According to r²SCAN, Hg2 S1 Se5 Zn4 in Cm has an E_f of -0.63 eV per atom.
At the PET-OMat-S (machine-learned potential) level, Al1 Fe1 Mn2 Ta2 in Cmcm shows an E_f of -0.31 eV per atom.
At the r²SCAN level, Fe1 Ni6 in R-3m shows an E_f of 0.00 eV per atom.
According to PBEsol, Mo4 Pd5 Pt3 in C2 has an E_f of -0.26 eV per atom.
According to r²SCAN, Rb2FeSe2O6 in R-3m has an E_f of -1.37 eV per atom.
According to PET-OMat-S (machine-learned potential), ZrNi2Hg3 in P6/mmm has an E_f of 0.26 eV per atom.
At the r²SCAN level, As2 C2 Te3 in Pnma (remark: doubtful: it includes the strain energy of another functional's geometry) shows an E_f of 0.96 eV per atom.
According to r²SCAN, infinite-layer SrCuO2 has an E_f of -1.96 eV per atom.
At the TM level, Pd1 Tl1 Y1 in P-62m (remark: doubtful: it includes the strain energy of another functional's geometry) shows an E_f of -0.67 eV per atom.
According to optB88-vdW, Al1 C2 Li1 Nb4 in P-6m2 (remark: doubtful: it includes the strain energy of another functional's geometry) has an E_f of -0.36 eV per atom.
According to TPSS, NbRu4Al3 in Cmmm (remark: doubtful: it includes the strain energy of another functional's geometry) has an E_f of -0.65 eV per atom.
At the WC level, Ag1 Pd1 Sn1 in F-43m shows an E_f of -0.21 eV per atom.
According to r2SCAN+D3(BJ), Ga6 S2 Se2 Te5 in C2/m has an E_f of -0.41 eV per atom.
According to rev-vdW-DF2, Al1 Au2 Ga1 S4 in I222 has an E_f of -0.65 eV per atom.
At the r²SCAN level, La2 Ni3 Pt1 in R-3m shows an E_f of -0.52 eV per atom.
According to HSE06, Co4 Nb2 Pt3 in P-3m1 (remark: doubtful: it includes the strain energy of another functional's geometry) has an E_f of -0.44 eV per atom.
At the MACE-MPA-0 (machine-learned potential) level, Cu1 O1 S1 Sn1 in P4/nmm (remark: doubtful: it includes the strain energy of another functional's geometry) shows an E_f of -0.54 eV per atom.
According to PBEsol, Mo1 Nb1 Ta1 W1 in P4_222 has an E_f of -0.12 eV per atom.
According to OFR2, Cr3 Ge2 V3 in R32 (remark: doubtful: it includes the strain energy of another functional's geometry) has an E_f of -0.28 eV per atom.
At the PBEsol level, Cu3Ag in P63/mmc shows an E_f of 0.08 eV per atom.
According to TM, AuSb3O6 in P2/m has an E_f of -0.99 eV per atom.
At the MACE-MPA-0 (machine-learned potential) level, Re13Fe3 in Amm2 shows an E_f of 0.09 eV per atom.
According to PBEsol+D3, LuBiO4 in P2/c (remark: doubtful: it includes the strain energy of another functional's geometry) has an E_f of -2.21 eV per atom.
At the LDA level, Ga1 O3 Sb1 in Pm-3m shows an E_f of -1.45 eV per atom.